Computed values

Task: estimate the OFR2 result for orthorhombic Sn2PtCdO6 (space group No. 65).
Answer: density of states within about 0.2 eV of the Fermi level 0.074 states/eV per atom

Task: estimate the PBEsol result for CaLaPdZn2 (space group Imm2) (+1.2% biaxial strain in the (100) plane).
Answer: density of states within about 0.2 eV of the Fermi level 0.688 states/eV per atom, energy relative to the unstrained cell 2.023 meV/atom and mean in-plane stress, positive in tension 1.161 GPa

Q: What does HSE06 give for TiPt6Pd (space group P4/mmm) (-1% biaxial strain in the (001) plane)?
A: The density of states within about 0.2 eV of the Fermi level is 0.665 states/eV per atom, the energy relative to the unstrained cell is 2.592 meV/atom and the mean in-plane stress, positive in tension is -3.069 GPa.

Q: What does r²SCAN+SOC give for orthorhombic PtScMg (space group No. 63) ((001) plane strained biaxially by -1.5%)?
A: The density of states within about 0.2 eV of the Fermi level is 0.565 states/eV per atom, the energy relative to the unstrained cell is 4.781 meV/atom and the mean in-plane stress, positive in tension is -2.814 GPa.

Q: What does HSEsol give for trigonal TiZrW2N4 (space group No. 156)?
A: The density of states within about 0.2 eV of the Fermi level is 0.387 states/eV per atom.

Task: estimate the LDA result for trigonal Mo2Ti3Nb4 (space group No. 164).
Answer: density of states within about 0.2 eV of the Fermi level 1.483 states/eV per atom

Task: estimate the HSE06 result for tetragonal Au2Pt4MnMgN2 (space group No. 139) (at the lattice parameters of MgMnNi4Au2N2).
Answer: density of states within about 0.2 eV of the Fermi level 0.265 states/eV per atom, spin polarisation near the Fermi level -9.40 % and largest spin moment on one atom 3.340 μB

Q: What does HSE06 give for HfIr2B2 (space group I4/mmm) (on the lattice of HfCo2B2)?
A: The density of states within about 0.2 eV of the Fermi level is 0.244 states/eV per atom.